Calculated properties

Compound, Case, Functional, Remark, Quadrupole coupling C_Q of ¹⁷O [MHz], Field-gradient asymmetry η
non-crystalline InGaZnO₄, "O atom (bonded to 1 In, 1 Ga and 2 Zn; 2.68 Å from the defect) at interstitial H (charge +1; as a hydroxyl; nearest metals Ga at 2.3 Å, Zn at 2.6 Å, In at 2.8 Å, In at 2.9 Å and In at 3.0 Å)", r2SCAN meta-GGA, such values missed their lab check; a learned potential made the glass; includes a lasting rearrangement of the glass, 3.37, 0.37